DFT results

Sn replacing Zr (Sn(Zr)) (8-fold site) in hexagonal Zr5Ge3 (space group P63/mcm) (1 in 20) was studied in SG4, where its electronic DOS in a window of about ±0.4 eV centered on the Fermi energy equals 0.588 states/eV per atom.

Within mTASK, a sheet of trigonal In2Ca2S5 (space group P-3m1) (2 layers) is found to have an E_vac − E_VBM of 6.08 eV.

Within HSE06, monoclinic InCdAg3Au4 (space group Cm) (remark: doubtful) is found to have an excess enthalpy over a mechanical mixture of C2/m Au4Ag3In2 and C2/m Au4Ag3Cd2 of 4.684 meV per atom.

Within HSE06, Al replacing Fe (Al(Fe)) (site 1 of 2) in monoclinic Fe4Cs7F15 (space group P21/c) (1 in 8) (remark: doubtful: it includes the strain energy of another functional's geometry) is found to have an energy of substitution of -1.10 eV.

A (11-20) film of Zn2LaSrSi2 (about 8 Å thick (on the ordered crystal's own axes), with Gd for the outermost La) was studied in PBEsol, where its average nearest-neighbour interatomic distance equals 2.626 Å, its vertical height h between the lowest and highest atoms equals 6.452 Å and its nearest-neighbour separation between a substitutional atom and the host film equals 2.965 Å.

Ni substituting for Si (site 2 of 2) in 4H-SiC (space group P63mc) (1 in 16) was studied in HSE06 (remark: doubtful: it includes the strain energy of another functional's geometry), where its energy of substitution equals 4.41 eV.

orthorhombic Al8Cu5CoNi2 (space group Amm2) was studied in BEEF-vdW (remark: doubtful: it includes the strain energy of another functional's geometry), where its formation energy per atom equals -0.36 eV/atom.

Within HSE06, a neutral Cs-on-Tl antisite in CsTlBr2 (space group R-3m) (28-atom cell) is found to have a computed width of the largest electronic gap close to E_F of 4.341 eV and a computed energy separation between the highest filled and lowest empty states of 4.341 eV.

Sn replacing Ga (Sn(Ga)) (site 2 of 5) in monoclinic Ga5InN5As (space group Cm) (1 in 15) was studied in HSE06, where its electronic DOS in a window of about ±0.4 eV centered on the Fermi energy equals 0.059 states/eV per atom.

Within SevenNet-0 (machine-learned potential), Ti4RuFe3 (space group P4/mmm) is found to have a formation energy per atom of -0.53 eV/atom.

monoclinic Cu2SiSe3 (space group Cc) was studied in HSE06, where its mean nearest-neighbour (NN) distance of selenium for a coordination number of 4 equals 2.394 Å.

the (10-10) hexagonal Al2Cu3Ti surface (space group P63/mmc) (3.5 Å film) was studied in LDA, where its electronic DOS in a window of about ±0.2 eV centered on the Fermi energy equals 0.801 states/eV per atom.

A neutral vacant Ga site (Va(Ga)) (site 1 of 2) in tetragonal Ga2Zn3Ge3N8 (space group P-4) (32-atom cell, from the pure elements) was studied in PBEsol, where its formation enthalpy equals 7.51 eV.

C replacing N (C(N)) (site 7 of 7) in monoclinic Al3GaIn3N7 (space group Cm) (1 in 21) was studied in HSE06, where its computed width of the largest electronic gap close to E_F equals 1.196 eV, its computed energy separation between the highest filled and lowest empty states equals 1.196 eV, its net μ_spin per cell equals 1 μB and its maximum local spin moment equals 0.406 μB.

Within r2SCAN, Nb replacing Ta (Nb(Ta)) (site 1 of 4) in cubic WTa15 (space group Pm-3m) (1 in 30) is found to have an electronic DOS in a window of about ±0.4 eV centered on the Fermi energy of 1.203 states/eV per atom.

Within r2SCAN, SrPt2In2 (space group P21/m) is found to have a unit-cell parameter a of 4.877 Å, a unit-cell parameter b of 4.606 Å, a unit cell dimension c of 10.46 Å, a ρ of 10.02 g/cm3, an average nearest-neighbour interatomic distance of 2.765 Å and a β (conventional cell) of 93.97 °.